Calculated properties

With ωB97X-D3(BJ), we obtain for the entrance-channel complex of gas-phase protonolysis, AlH(CH<sub>3</sub>)<sub>2</sub> + CH<sub>3</sub>C(O)OH → AlH(CH<sub>3</sub>C(O)O)(CH<sub>3</sub>) + CH<sub>4</sub> (singlet spin state) a relative entropy at 298 K and 1 bar (vs. separated reactants) of -172.5 J/(mol K) and a total Hirshfeld charge of the reactant 1 fragment of -0.24 e.
Calculations on the post-reaction complex of the abstraction NiCl<sub>2</sub> + GeH<sub>3</sub> → NiCl + GeH<sub>3</sub>Cl in the gas phase (doublet state) with ωB97X-D3(BJ) yield a relative entropy at 298 K and 1 bar (vs. separated reactants) of -136.7 J/(mol K), a length of the additional Ni-Ge bond between the two reactants of 2.41 Å, a Mayer bond index of the additional Ni–Ge bond joining the two reactants of 0.43, a length of the additional Ni-H bond between the two reactants of 1.67 Å, a Mayer bond index of the additional Ni–H bond joining the two reactants of 0.34 and a total Hirshfeld charge of the reactant 1 fragment of -0.34 e.
Calculations on the reactant complex of the gas-phase abstraction MoCp2Cl2 + SiH3 → MoCp2Cl + SiH3Cl (doublet state) with ωB97X-D3(BJ) yield a relative entropy at 298 K and 1 bar (vs. separated reactants) of -136.7 J/(mol K), a total Hirshfeld charge of the reactant 1 fragment of 0.15 e and a N<sub>α</sub> − N<sub>β</sub> on the first reactant fragment of 0.10.
With ωB97X-D3(BJ), we obtain for an intermediate of the gas-phase ligand exchange Hf(N(CH3)2)3Cp + AlH3 → HfH(N(CH3)2)2Cp + AlH2(N(CH3)2) (singlet, with both the old and the new bonds) a relative entropy at 298 K and 1 bar (vs. separated reactants) of -190.9 J/(mol K), a length of the additional Hf-Al bond between the two reactants of 3.03 Å, a Mayer bond index of the additional Hf–Al bond joining the two reactants of 0.21 and a total Hirshfeld charge of the reactant 1 fragment of 0.17 e.
Calculations on the product complex of the gas-phase ligand exchange Pt(MeCp)(CH3)3 + SiCl4 → Pt(MeCp)(CH3)2Cl + SiCl3CH3 (singlet spin state) with ωB97X-D3(BJ) yield a relative entropy at 298 K and 1 bar (vs. separated reactants) of -159.4 J/(mol K) and a total Hirshfeld charge of the reactant 1 fragment of 0.26 e.
Calculations on the pre-reaction complex of the gas-phase protolysis TiF<sub>4</sub> + CH<sub>3</sub>C(O)OH → Ti(CH<sub>3</sub>C(O)O)F<sub>3</sub> + HF (singlet spin state) with ωB97X-D3(BJ) yield a relative entropy at 298 K and 1 bar (vs. separated reactants) of -152.0 J/(mol K) and a total Hirshfeld charge of the reactant 1 fragment of -0.19 e.
With ωB97X-D3(BJ), we obtain for the reactant complex of the gas-phase ligand exchange IrF6 + Al(N(CH3)2)3 → Ir(N(CH3)2)F5 + Al(N(CH3)2)2F (S = 3/2) (remark: spin-contaminated) a relative entropy at 298 K and 1 bar (vs. separated reactants) of -160.5 J/(mol K), a fluorine–aluminum interatomic distance (shorter additional reactant–reactant bond) of 1.92 Å, a Mayer bond order of the shorter additional F-Al bond between the two reactants of 0.55, a d(F–Al) of the longer extra bond linking the two reactants of 1.93 Å, a F–Al Mayer bond order (longer extra bond linking the reactants) of 0.55 and a total Hirshfeld charge of the reactant 1 fragment of -0.73 e.
Calculations on the product complex of the gas-phase ligand exchange Pt(CH3)2(cod) + AlH(CH3)2 → PtH(CH3)(cod) + Al(CH3)3 (singlet; cod: 1,5-cyclooctadiene) with ωB97X-D3(BJ) yield a relative entropy at 298 K and 1 bar (vs. separated reactants) of -173.5 J/(mol K), a length of the additional Pt-Al bond between the two reactants of 2.82 Å, a Mayer bond index of the additional Pt–Al bond joining the two reactants of 0.20 and a total Hirshfeld charge of the reactant 1 fragment of 0.15 e.
Calculations on the reactant complex of the gas-phase protolysis Ti(CH3CH(CH3)O)4 + HI → Ti(CH3CH(CH3)O)3I + CH3CH(CH3)OH (singlet) with ωB97X-D3(BJ) yield a relative entropy at 298 K and 1 bar (vs. separated reactants) of -154.4 J/(mol K) and a total Hirshfeld charge of the reactant 1 fragment of 0.38 e.
Calculations on the reactant complex of the gas-phase protolysis RuCl4 + HN(CH3)2 → Ru(N(CH3)2)Cl3 + HCl (singlet) with ωB97X-D3(BJ) (remark: a ground state's spin is unsure; spin-contaminated) yield a relative entropy at 298 K and 1 bar (vs. separated reactants) of -172.0 J/(mol K).
Calculations on the reactant complex of the gas-phase oxidative addition Ru(Me-amd)2(CO) + CH3CH2I → Ru(Me-amd)2(C2H5)I(CO) (singlet; Me-amd: N,N'-dimethylacetamidinate) with ωB97X-D3(BJ) yield a relative entropy at 298 K and 1 bar (vs. separated reactants) of -186.7 J/(mol K) and a total Hirshfeld charge of the reactant 1 fragment of -0.19 e.
With ωB97X-D3(BJ), we obtain for the reactant complex of the gas-phase abstraction Rh(EtCp)(chd) + CH3 → Rh(cyclo[C(CH2CH2)CHCHCHCH])(chd) + CH4 (doublet; chd: 1,3-cyclohexadiene) a relative entropy at 298 K and 1 bar (vs. separated reactants) of -107.5 J/(mol K), a total Hirshfeld charge of the reactant 1 fragment of 0.00 e and a N<sub>α</sub> − N<sub>β</sub> on the first reactant fragment of 0.03.
Calculations on the product complex of the gas-phase reaction Mo(N(CH3)2)4 + SiH(NH2)3 → MoH(N(CH3)2)3 + Si(NH2)3(N(CH3)2) (singlet; second reactant: a molecular model of a hydride on nitride; surface modeled: silicon nitride) with ωB97X-D3(BJ) yield a relative entropy at 298 K and 1 bar (vs. separated reactants) of -186.2 J/(mol K), a length of the additional Mo-N bond between the two reactants of 2.41 Å, a Mayer bond index of the additional Mo–N bond joining the two reactants of 0.27 and a total Hirshfeld charge of the reactant 1 fragment of -0.04 e.
With ωB97X-D3(BJ), we obtain for the reactant complex of the gas-phase ligand exchange Al(CH3CH(CH3)O)(CH3)2 + Ga(CH3)3 → Al(CH3)3 + Ga(CH3CH(CH3)O)(CH3)2 (singlet spin state) a relative entropy at 298 K and 1 bar (vs. separated reactants) of -215.6 J/(mol K), a length of the additional Al-Ga bond between the two reactants of 2.56 Å, a Mayer bond index of the additional Al–Ga bond joining the two reactants of 0.24, a length of the additional C-Ga bond between the two reactants of 2.18 Å, a Mayer bond index of the additional C–Ga bond joining the two reactants of 0.54 and a total Hirshfeld charge of the reactant 1 fragment of -0.04 e.